Computed values

* ordered Al0.5In0.25Ga0.25Se, neutral missing selenium atom (v_Se) (next to 2 Al and 1 Ga) in a sheet, 32 atoms per supercell, pure elements as reference: GGA-PBEsol (remark: doubtful: it includes the strain energy of another functional's geometry) formation enthalpy 3.34 eV
* NbMo2 (P-3m1): GGA-PBE density of states within about 0.2 eV of the Fermi energy 0.557 states/eV per atom
* CaN2 (I4/mmm), oxygen on the nitrogen site (O_N), 1 in every 16 substituted: DFT-LDA (remark: doubtful: it includes the strain energy of another functional's geometry) substitution energy -1.44 eV
* (001)-oriented MnP-type NiSi surface (Pnma), 13.8 Å thick film: GGA-PBE density of states within about 0.2 eV of the Fermi energy 0.386 states/eV per atom
* Al2In4Te3Se3, sheet: PBE+D3(BJ) (remark: doubtful) electron affinity 3.70 eV
* ordered In0.5Ga0.5S0.5Se0.5 (R3m), sheet, thickness of 4 layers: HSE06@PBE calculated E_g^dir 1.086 eV
* (001)-oriented NaCl-type HfC surface, 7.0 Å thick film: r²SCAN density of states within about 0.2 eV of the Fermi energy 0.142 states/eV per atom
* SrHfBi4Sb2 (P-4m2): DFT-LDA average volume per atom 27.9 Å3/atom
* (001)-oriented fcc Cu surface, 7.1 Å thick film: DFT-LDA (remark: doubtful: it includes the strain energy of another functional's geometry) specific surface energy 2.02 J/m²; vs experiment: Cu (Fm-3m): mean surface energy 1.72 J/m² (solid at melting point)
* (100)-oriented alpha-cristobalite SiO2 surface (P4_12_12), 7.6 Å thick film: PW91 (remark: doubtful: it includes the strain energy of another functional's geometry) specific surface energy 0.64 J/m²; vs experiment: SiO2 (phase not stated): mean surface energy 0.307 J/m² (silica)
* galena (PbS) (Fm-3m), In substituting for Pb, 25% In: GGA-PBE length of lattice vector a 5.952 Å, average bond length at the dopant site (6 nearest neighbors) 2.976 Å, per-atom volume change ΔV/V_0 -2.757 %
* ordered WS0.75Te1.25 (Pm): DFT-LDA density of states within about 0.4 eV of the Fermi energy 0.293 states/eV per atom
* MgSbF5 (P2_1/c), silver on the magnesium site (Ag_Mg), 1 in every 4 substituted: WC net spin magnetic moment per cell 1 μ_B, largest atomic spin magnetic moment 0.508 μ_B
* (001)-oriented RuCoGeSi surface (P2_1), 9.4 Å thick film: DFT-LDA total magnetic moment per atom 0.01 Bohr magnetons per atom
* K2WBr2Cl4 (I4/mmm): SevenNet-l3i5 (machine-learned potential) average volume per atom 30.2 Å3/atom
* (100)-oriented IrCo2Pt surface (I-4m2), 5.5 Å thick film: SevenNet-l3i5 (machine-learned potential) specific surface energy 2.61 J/m²